Calculated properties

| crystal | case | method | remark | result |
|---|---|---|---|---|
| Cu substituting for Ni at the coincidence interface of Si-terminated NiSi2(111) with Ti-terminated TiN(111) | one solute atom per 0.88 nm², matched at 7:12 surface cells, rotated by 10.9°, TiN strained by -2.8% and -2.8% | r2SCAN meta-GGA | this method missed its lab check; an idealized interface, with no sites tried inside the TiN; the conductor would break within itself first | change in Griffith work of interfacial separation per solute atom (Rice-Wang, negative if embrittling), solute on the TiN fracture surface 1.40 eV; solute effect on work of separation, ΔW_sep per unit area, solute on the TiN cleavage surface 0.26 J m⁻² |
| C11b WSi2 (112)[1-10] symmetric tilt grain boundary containing interstitial O | solute coverage of one atom per 0.82 nm² | DFT (PBEsol) | not checked against measurements | Rice-Wang strengthening energy per solute atom (positive = strengthening, negative = embrittling), solute left at its as-cleaved site -1.84 eV |
| Cl substituting for Co at the coincidence interface of B20 CoSi(001) with TiN(001) | A = 0.77 nm² per solute, coincidence lattice of 4:9 surface meshes, azimuthal rotation 0°, TiN strained by -2.4% and -2.4% | RPBE | the same calculation in r2SCAN missed its lab check; an idealized interface, with no sites tried inside the TiN; the interface was relaxed in a higher electronic state; the host has moments that may be an artifact | change in Griffith work of interfacial separation per solute atom (Rice-Wang, negative if embrittling), solute on the TiN fracture surface -3.63 eV |
| Si-site Ta at the (131) twin boundary in the C54 phase of TiSi2 | one solute per 0.73 nm² of boundary, lattice parameters ordered a < b < c | RPBE | not checked against measurements | Rice-Wang strengthening energy per solute atom (positive = strengthening, negative = embrittling), solute left at its as-cleaved site 0.12 eV |